r2SCAN predicts that ScGaAlN3 (space group P3m1) (-0.5% axial strain in the [1-100] direction) has an energy relative to the unstrained cell of 0.326 meV/atom and a uniaxial stress, positive in tension of -2.012 GPa.

rev-vdW-DF2 predicts that ZrS2 (space group R-3m) (+1.5% biaxial strain parallel to (0001)) has an energy relative to the unstrained cell of 4.502 meV/atom and a mean in-plane stress, positive in tension of 2.145 GPa.

PBEsol predicts that NbP2 (space group C2/m) (uniaxially strained by +3.6% along [010], zero transverse strain) has an energy relative to the unstrained cell of 16.52 meV/atom and a uniaxial stress, positive in tension of 9.024 GPa.

r2SCAN+SOC gives AuIn3As2Te2 (space group P-4m2) (applied [110]–[001] shear of +2.25%) an energy relative to the unstrained cell of 1.352 meV/atom and a shear stress of 0.626 GPa.

PBEsol predicts that AlB2P2As (space group I-4m2) (+2% biaxial strain parallel to (001)) has an energy relative to the unstrained cell of 8.543 meV/atom and a mean in-plane stress, positive in tension of 4.471 GPa.

rVV10 gives Al2S2ClBr (space group Cm) (+2.4% biaxial strain in the (010) plane) an energy relative to the unstrained cell of 2.478 meV/atom and a mean in-plane stress, positive in tension of 0.688 GPa.

MACE-MPA-0 (machine-learned potential) predicts that NaLiCdO2 (space group C2/m) (+0.75% biaxial strain parallel to (001)) has an energy relative to the unstrained cell of 0.584 meV/atom and a mean in-plane stress, positive in tension of 0.896 GPa.

PET-OMAD-S (machine-learned potential) gives wurtzite InSb (-3% biaxial strain parallel to (0001)) an energy relative to the unstrained cell of 16.86 meV/atom and a mean in-plane stress, positive in tension of -2.779 GPa.

Tersoff (force field) predicts that orthorhombic tridymite (SiO2) (space group C2221) (+1% biaxial strain in the (001) plane) has an energy relative to the unstrained cell of 1.392 meV/atom and a mean in-plane stress, positive in tension of 1.403 GPa.

MACE-MPA-0 (machine-learned potential) predicts that FeRh2In (space group P4/mmm) (-1.5% axial strain in the [100] direction) has an energy relative to the unstrained cell of 1.587 meV/atom and a uniaxial stress, positive in tension of -2.294 GPa.

SevenNet-l3i5 (machine-learned potential) gives SnO2 (space group Pbca) (+0.5% biaxial strain in the (001) plane) an energy relative to the unstrained cell of 0.586 meV/atom and a mean in-plane stress, positive in tension of 1.587 GPa.

PBEsol predicts that RbNa2H3 (space group Immm) (+0.75% uniaxial strain along [001]) has an energy relative to the unstrained cell of 0.098 meV/atom and a uniaxial stress, positive in tension of 0.233 GPa.

optB88-vdW predicts that CuCdAlS3 (space group Cm) (+2% biaxial strain parallel to (001)) has an energy relative to the unstrained cell of 4.426 meV/atom and a mean in-plane stress, positive in tension of 1.635 GPa.

MACE-MPA-0+D3(BJ) (machine-learned potential) gives SrNiF6 (space group R-3m) (-4.5% biaxial strain parallel to (11-20)) an energy relative to the unstrained cell of 18.63 meV/atom and a mean in-plane stress, positive in tension of -5.636 GPa.

HSE06+D3(BJ) gives beta-AuSe (space group C2/m) (+1.5% uniaxial strain along [001]) an energy relative to the unstrained cell of 0.468 meV/atom and a uniaxial stress, positive in tension of 0.436 GPa.

GFN1-xTB (tight binding) predicts that SiSn (space group P-6m2) (-2% biaxial strain parallel to (0001)) has an energy relative to the unstrained cell of 8.055 meV/atom and a mean in-plane stress, positive in tension of -2.372 GPa.